{"compound": "NiCl2 (10-14)", "system": "reaction Ni(CH3)2* → Ni vacancy + Ni(CH3)2(g) at a top Ni atom (originally bonded to 5 Cl), 1.44 nm² surface cell", "method": "rev-vdW-DF2//r2SCAN+rVV10", "remark": "not checked against measurements; another spin state is close in energy; includes a rearrangement of the surface; its electronic state is in doubt", "desorption energy of the volatile etch product [eV]": 2.30}
{"compound": "hydrogenated silicon-rich silicon nitride (SRN, a-SiN:H, H atomic fraction 13%) represented by Si52N56H16", "system": "reaction Si-N + H2O → Si-OH + H-N of one molecule with one Si-N bond, at one 1.73 Å bond picked as typical, with the attacked Si bonded to 1 H, 2 N and 1 Si, and the leaving N to 3 Si at angles of 108° and 127° to the bond, in the product", "method": "r2SCAN+rVV10", "remark": "the glass is a bond-switching model; the attacked bond doesn't fully break", "internuclear distance r between the attacked silicon and the leaving nitrogen [Å]": 2.10, "Si–O distance (attacked atom to the molecule's O) [Å]": 1.67, "distance d(O–H) between the molecule's O and the H being transferred [Å]": 3.31, "distance between the leaving N and the transferred H [Å]": 1.03}
{"compound": "alpha-Al2O3", "space_group": "R-3c", "system": "C on Al's site next to Zn on Al's site, charge +2, C1 symmetry, local vibrational mode: the highest of 3, mainly a stretch of O-C", "method": "PBEsol at r2SCAN's lattice", "remark": "its lab check passed, but had no case like this", "harmonic frequency [cm⁻¹]": 1432}
{"compound": "gas-phase reaction Al(CH3)3 + cyclo[NHSiH2NHSiH2] → Al(cyclo[NSiH2NHSiH2])(CH3)2 + CH4", "system": "second reactant: a molecular model of a silazane ring of two Si; surface modeled: silicon nitride", "method": "CCSD(T)//ωB97X-D3(BJ)", "remark": "not checked against measurements; a structure keeps a stray imaginary mode", "enthalpy of the singlet transition state relative to the separated reactants at 298 K [kJ mol⁻¹]": 6.0}
{"compound": "Mo(110) with adsorbed (CH3)3CNH2", "method": "rev-vdW-DF2", "remark": "this method missed its lab check", "ΔE_ads (negative for stable adsorption) [eV]": -1.34, "reaction energy to form it from the gases CH4, NH3 and H2 [eV]": 1.26}
{"compound": "Ta3N5 glass", "system": "reaction Ta-N + H2O → Ta-OH + H-N of one molecule with one Ta-N bond, product state at one 2.06 Å bond chosen for a low-energy transition state, attacked Ta bonded to 6 N, leaving N bonded to 3 Ta at 103° and 119° to that bond", "method": "r2SCAN+rVV10", "remark": "a learned potential made the glass; other bonds change too; the attacked bond doesn't fully break", "internuclear distance r between the attacked tantalum and the leaving nitrogen [Å]": 2.34, "Ta–O distance (attacked atom to the molecule's O) [Å]": 2.14, "distance d(O–H) between the molecule's O and the H being transferred [Å]": 2.20, "distance between the leaving N and the transferred H [Å]": 1.03}
{"compound": "substitutional Al on the Hf site in the Ti3AlC(001)/m-HfO2(001)/Ti3AlC(001) metal–insulator–metal stack", "system": "interface 2, m-HfO2 side, 8.5 Å from the electrode's surface plane, site bonded to 7 O, 7.5×10¹³ /cm²", "method": "r2SCAN", "remark": "one site in one model; not checked against measurements", "defect formation energy, Fermi level at that of the electrode, fcc Al and hcp Hf references [eV]": 1.71}
{"compound": "amorphous Si3N4 with 4.3 NH2 and 4.3 NH per nm²", "system": "reaction Ru(tmm)(CO)3 → Ru(tmm)(CO)2* + CO (Ru(tmm)(CO)3 = tricarbonyl(trimethylenemethane)ruthenium) at a full inhibitor layer of butanoic acid (bound by nPrCOOH + NH2* → C4H7O2* + NH3; 4.3 per nm²), 1.16 nm² cell", "method": "ωB97M-V//r2SCAN+rVV10", "remark": "not checked against measurements; from a constrained structure, not a true saddle; its edge-sharing tetrahedra may be unusually reactive; one patch of a glass that a learned potential made; the slab has a lower form", "apparent barrier (transition state vs. separated reactants) [eV]": 2.61, "surface reaction barrier starting from the adsorbed state [eV]": 3.23, "increase in TS energy caused by the inhibitor, relative to the uninhibited surface, each at its best site [eV]": 1.76}
{"compound": "[Ni(C7H4O3)(H2O)4] in aqueous solution", "system": "octahedral, triplet, ligand bound by 1 carboxyl O and 1 phenolic O; ligand, in any protonation state: salicylate", "method": "B3LYP-D4/C-PCM with no outer waters", "highest normal-mode frequency (harmonic) [cm⁻¹]": 3827}
{"compound": "bare Ru(0001)", "system": "isopropoxodimethylaluminium adsorbed, 1.01 nm² cell, gas at 10 Pa", "method": "transition-state theory on rev-vdW-DF2//r2SCAN+rVV10", "remark": "this method missed its lab check on desorption", "log10(equilibrium coverage) of the molecularly adsorbed species at 250 °C, as a fraction of sites and with reactions neglected": 0.0}
{"compound": "surface step CHCHCC(C)O* + O* → CCHCC(C)O* + OH* on the (211) face of iridium", "method": "rev-vdW-DF2", "remark": "this method missed its lab check", "E_a relative to separately adsorbed reactants [eV]": 1.95}
{"compound": "Cu2O(100) with 5.6 bridging OH per nm² (a model of copper's native oxide)", "system": "reaction [C2H5O]* + Ru(tmm)(CO)3 → [C2H5O]Ru(tmm)(CO)2* + CO (Ru(tmm)(CO)3 = tricarbonyl(trimethylenemethane)ruthenium) at a full inhibitor layer of ethanol (bound by EtOH + OH* → C2H5O* + H2O; 5.6 per nm²), less one molecule per cell,, 1.43 nm² cell, gas at 10 Pa", "method": "transition-state theory on HSE06-D3(BJ)//r2SCAN+rVV10", "remark": "not checked against measurements; a higher saddle may lie on the way; a surface atom is drawn up, over an unknown barrier; an unconfirmed saddle; with estimated vibrations", "base-10 logarithm of the per-site net rate in s⁻¹ at 150 °C, assuming no competing reactions": -35.4, "base-10 logarithm of the per-site net rate in s⁻¹ at 250 °C, assuming no competing reactions": -28.9, "base-10 logarithm of the per-site net rate in s⁻¹ at 350 °C, assuming no competing reactions": -24.5}
{"compound": "α-cristobalite SiO2(101) with 4.9 single silanols per nm²", "system": "etch step (*NH)(*O)2SiF + HF(g) → (*O)2SiF2···*NH2 (HF adding across the Si-N back bond; NH in place of one of the site's O neighbours), 1.63 nm² cell", "method": "rev-vdW-DF2//r2SCAN+rVV10", "remark": "not checked against measurements", "E_ads before reaction (negative = bound) [eV]": -0.44, "energy of the product relative to the separated reactants [eV]": -0.35, "reaction energy from the separated reactants to the product, at the best site found [eV]": -0.45}
{"compound": "AlN", "space_group": "P6_3mc", "system": "N primary knock-on atom (PKA), B4 (wurtzite) structure, knock-on atom with 4 bonds to Al, 192-atom box at 0 K, impulse about 3° from directly away from one first neighbour and 68° from directly towards a first neighbour, at 106° to the c axis, N atom at forward distance 4.1 Å and lateral offset 1.4 Å, one simulation with 22.6 eV initial kinetic energy", "method": "PBEsol on r2SCAN geometries", "remark": "not checked against measurements", "maximum potential energy along the trajectory relative to the perfect crystal [eV]": 16.35}
{"compound": "CF3 on TiN(111) with surface NH groups at full coverage in the next nitrogen lattice positions", "system": "intact molecule, surface coverage 1.08 nm^-2", "method": "rev-vdW-DF2", "remark": "an idealized termination; a bond of the surface opens", "shortest C_ads–N_surf bond distance [Å]": 1.35}
{"compound": "nitrogen incorporated interstitially at a Σ = 5 symmetric tilt boundary ((210) boundary plane, [001] rotation axis) in NiAl with the CsCl structure", "system": "solute coverage of 1.36 nm⁻²", "method": "r2SCAN + Landauer transport", "remark": "this method missed its lab check on pure metals' clean boundaries; may not be converged", "added area-specific resistance vs. the undoped boundary [fΩ m²]": 0.101, "area-specific resistance [fΩ m²]": 0.918, "average reflection probability R [%]": 48.3, "specific Landauer conductance (per unit area) [×10¹⁵ S/m²]": 0.5259}